According to BEEF-vdW, the (100) surface of In4GeS3 (I4/mmm) (13.9 Å film) (remark: doubtful: it includes the strain energy of another functional's geometry) has a surface formation energy of 0.30 J m-2. According to hybrid DFT (HSE06), the Sc2PdAg (110) surface (Fm-3m, cubic) (9.4 Å thick) (remark: doubtful: it includes the strain energy of another functional's geometry) has a surface formation energy of 1.21 J m-2. According to SevenNet-0 (machine-learned potential), the Sc2S3 (010) surface (C2/c, monoclinic) (10.8 Å thick) has a surface formation energy of 0.48 J m-2. According to vdW-DF-cx, the MgSc2B6 (10-10) surface (P6/mmm, hexagonal) (14.0 Å thick) (remark: doubtful: it includes the strain energy of another functional's geometry) has a surface formation energy of 3.20 J m-2. According to PET-OMat-S (machine-learned potential), the (100) surface of Ti5In2Bi (I4/mmm) (6.3 Å film) has a surface formation energy of 1.14 J m-2. At the WC level, the Cs2HgF4 (001) surface (I4/mmm, tetragonal) (7.1 Å thick) (remark: doubtful: it includes the strain energy of another functional's geometry) shows a surface formation energy of 0.17 J m-2. At the hybrid DFT (HSE06) level, the LaRh2 (10-10) surface (P63/mmc, hexagonal) (13.9 Å thick) (remark: doubtful: it includes the strain energy of another functional's geometry) shows a surface formation energy of 1.44 J m-2. At the r2SCAN+rVV10+SOC level, the HgZn4S3Te2 (010) surface (Cm, monoclinic) (6.1 Å thick) (remark: doubtful: it includes the strain energy of another functional's geometry) shows a surface formation energy of 0.46 J m-2. According to DFT (r2SCAN), the Ni3Cu (100) surface (Imm2, orthorhombic) (3.7 Å thick) has a surface formation energy of 2.27 J m-2. At the DFT (r2SCAN) level, the YLuO3 (0001) surface (R-3, rhombohedral) (5.0 Å thick) shows a surface formation energy of 1.50 J m-2. At the DFT (r2SCAN) level, the AuGaS2 (11-20) surface (R-3m, rhombohedral) (3.6 Å thick) shows a surface formation energy of 0.12 J m-2. According to hybrid DFT (HSE06), the Sc2SbSe (001) surface (Pnma, orthorhombic) (13.4 Å thick) (remark: doubtful: it includes the strain energy of another functional's geometry) has a surface formation energy of 1.33 J m-2. At the DFT-LDA level, the Nb2Co3Sn (10-10) surface (P63/mmc, hexagonal) (12.9 Å thick) (remark: doubtful: it includes the strain energy of another functional's geometry) shows a surface formation energy of 3.02 J m-2. At the DFT (r2SCAN) level, the CsAuSe3 (001) surface (C2/c, monoclinic) (14.1 Å thick) shows a surface formation energy of 0.12 J m-2. According to PET-OMat-S (machine-learned potential), the Mg2Cd2S3Se (010) surface (Cm, monoclinic) (6.2 Å thick) has a surface formation energy of 0.41 J m-2. At the PET-OMAD-S (machine-learned potential) level, the (100) surface of Sc5Sb4S (I4/mmm) (8.1 Å film) shows a surface formation energy of 1.04 J m-2.